compound; space group; system; theory; remark; result
Cd2ZnSe2Te; P3m1; (11-20) face, slab thickness = 6.6 Å; HSE06@PBE; -; theoretical VBM–CBM gap 2.27 eV
beta-Si3N4; -; neutral vacancy on the nitrogen sublattice (V(N)) (site 2 of 2), 28-atom supercell; PBE+D3; doubtful; "total spin moment m_s of the cell 0.437 μ_B; largest local magnetic moment (spin contribution) 0.122 μ_B"
GaAl2P2As; P3m1; (11-20) face, slab thickness = 7.8 Å; SCAN; doubtful: it includes the strain energy of another functional's geometry; surface energy σ 0.93 J/m²
Al2CoMn; -; (110)-cut slab, t ≈ 8 Å, outermost Al atoms replaced with Sn; DFT (PBEsol); -; electron work function 4.35 eV
ordered Hf0.5Zr0.5Si; Pmc2_1; tungsten-for-hafnium substitution (W(Hf)), 12.5% W substitution; DFT (PBEsol); -; electronic DOS in a window of about ±0.4 eV centered on the Fermi energy 0.328 states/eV per atom
AlGaInAs3; P3m1; (11-20) face, slab thickness = 6.3 Å; DFT (PBE); -; theoretical minimum direct band gap 0.687 eV
Sc2Te3; R-3m; -; DFT-LDA; doubtful: the gap is so narrow that the bands may be crossed or inverted; theoretical minimum direct band gap 0.878 eV
TiMgO3; C2/m; -; DFT (PBE); -; shortest interatomic distance 1.811 Å
ReNbMo2S8; -; atomically thin sheet; DFT (PBEsol); -; ionization potential 5.93 eV
RuScP; P-62m; neutral phosphorus antisite on the ruthenium site (P(Ru)), vs. pure elements, 27 atoms/cell; DFT (PBEsol); -; E_form 1.30 eV
TiSn3S6Se2; Cm; Br substituting for Se (next to 2 Sn and 1 Ti), 1 in 4; DFT (PBE); doubtful: it includes the strain energy of another functional's geometry; energy of substitution -0.91 eV
ordered Mg0.25Zn0.75O; P-43m; copper-for-zinc substitution (Cu(Zn)), 1/12 substitution; DFT (PBE); -; "unit-cell parameter a 4.616 Å; average distance from the dopant site to its 4 nearest neighbors 2.009 Å; relative change in mean atomic volume -0.265 %"